First-principles data

AlSb (F-43m), Mg on Al's site, with the pure elements as reservoirs | rev-vdW-DF2 with HSE06 band edges (remark: not checked against measurements) | midgap formation energy: 0.01 eV | most stable charge state with the Fermi level at midgap: -1 e
cubic BAs (F-43m), C on As's site, with the pure elements as reservoirs | rev-vdW-DF2 with HSE06 band edges (remark: not checked against measurements) | midgap formation energy: 1.10 eV | most stable charge state with the Fermi level at midgap: -1 e
monoclinic ZrO2 (P21/c), Ti on Zr's site, with the pure elements as reservoirs | rev-vdW-DF2 with HSE06 band edges (remark: not checked against measurements) | midgap formation energy: 1.61 eV | most stable charge state with the Fermi level at midgap: 0.00 e
tungstic oxide (No. 14), Ru_W defect, with the pure elements as reservoirs | r2SCAN with HSE06 band edges (remark: not checked against measurements) | midgap formation energy: 6.75 eV | most stable charge state with the Fermi level at midgap: 0.00 e
trigonal tellurium (No. 152), N_i defect, with the pure elements as reservoirs | rev-vdW-DF2 with HSE06 band edges (remark: an unsure finite-size correction; a lower state may be missing; not checked against measurements) | midgap formation energy: 2.82 eV | most stable charge state with the Fermi level at midgap: -1 e
silicon carbodiimide nitride (No. 41), Gd_Si defect, with the pure elements as reservoirs | r2SCAN with HSE06 band edges (remark: not converged with the cell's size; the guest's 4f shell is frozen; not checked against measurements) | midgap formation energy: 0.29 eV | most stable charge state with the Fermi level at midgap: -1 e
Dy2O3 (Ia-3), interstitial N, with the pure elements as reservoirs | rev-vdW-DF2 with HSE06 band edges (remark: a lower state may be missing; the guest's 4f shell is frozen; not checked against measurements) | midgap formation energy: 3.81 eV | most stable charge state with the Fermi level at midgap: 0.00 e
In3AlAs4 (P-43m), Mo on In's site, an ordered alloy, with the pure elements as reservoirs | r2SCAN+rVV10 with HSE06 band edges (remark: not checked against measurements) | midgap formation energy: 2.16 eV | most stable charge state with the Fermi level at midgap: 1 e